{"compound": "reaction Ru(cymene)(tmm)* → Ru(tmm)* + cymene* on Ru(0001) precovered with 3.8 NH per nm²", "system": "1.59 nm² cell, cymene: p-cymene, tmm: trimethylenemethane", "method": "RPBE//rev-vdW-DF2", "remark": "the path may rise further; any barrier to entering the layer is left out; only an estimate, as no saddle converged", "energy of the transition state relative to the gas-phase reactant [eV]": 2.89}
{"compound": "reaction Rh(hfac)(CO)2* → Rh(CF3C(O)CC(CF3)O)(CO)2* + H* on Rh(211) precovered with 10.1 H per nm²", "system": "1.78 nm² cell, hfac: hexafluoroacetylacetonate", "method": "RPBE//rev-vdW-DF2", "remark": "the barrier may be far too high, as the path may not begin at the reactant's lowest pose", "energy of the transition state relative to the gas-phase reactant [eV]": 1.25}
{"compound": "reaction Ir(C2H4)2(Cp)* → Ir(C2H4)2* + (Cp)* on Ir(111) precovered with 1.2 (Cp) per nm²", "system": "lateral cell area: 1.61 nm²", "method": "rev-vdW-DF2", "remark": "this method missed its lab check on clean surfaces' barriers; any barrier to entering the layer is left out; DFT didn't follow the whole path", "energy of the transition state relative to the gas-phase reactant [eV]": 0.12}
{"compound": "the reaction MoCp2Cl2* → MoCpCl2* + (Cp)* on Mo(110) precovered with 9.1 NH per nm²", "system": "1.75 nm² cell", "method": "rev-vdW-DF2", "remark": "this method missed its lab check on clean surfaces' barriers; the layer has a lower arrangement that the search missed; the layer rearranges into a higher form than its reference, and a lower one may exist; any barrier to entering the layer is left out; only an estimate, as no saddle converged", "energy of the transition state relative to the gas-phase reactant [eV]": -0.80}